Simulation summary

compound; symmetry; case; method; result
InSbTe4; C2/m, #12; -; optB86b-vdW; "mass density 6.67 g/cm^3; signed distance to the hull of all other phases (positive above) 58 meV atom⁻¹; total DOS at the Fermi energy 0.63 per eV per atom"
Sc3C4; P4/mnc; interstitial O; DFT-r2SCAN; "ΔV_rel(O_i) 5.7 Å^3; ΔM_tot of the cell on adding one O atom 0.00 μB"